r2SCAN+rVV10 predicts that polar orthorhombic (Pca21) HfO2 with Si on 6.25% of the cation sites ((001) film at +1% biaxial strain, one quasi-random Hf30Si2O64 cell) (remark: the polar phase is strongly distorted) has a Born effective charge Z* of Si (average) of 4.21 e, a Born effective charge Z* of Hf (average) of 5.18 e and a Born effective charge Z* of O (average) of -2.56 e.

r2SCAN+rVV10 gives monoclinic (P21/c) Hf0.5Zr0.5O2 with Si on 6.25% of the cation sites (clamped to the polar phase's (001) plane at +1% biaxial strain, in its own lowest orientation, one quasi-random Hf15Zr15Si2O64 cell) a Born effective charge Z* of Si (average) of 4.09 e, a Born effective charge Z* of Hf (average) of 5.15 e, a Born effective charge Z* of Zr (average) of 5.23 e and a Born effective charge Z* of O (average) of -2.56 e.